DFT results

tetragonal MgTa₂Ti in #123 / hybrid DFT (HSE06) / density of states within about 0.2 eV of the Fermi level 0.748 states/eV per atom / mean Fermi velocity 2.703 10⁵ m/s / elastic constant C11 188.4 GPa / elastic constant C12 90.27 GPa / elastic constant C13 88.55 GPa / elastic constant C33 203.4 GPa
rhombohedral Ag₂Si in #166, on the lattice of Li2Si / HISS / density of states within about 0.2 eV of the Fermi level 0.174 states/eV per atom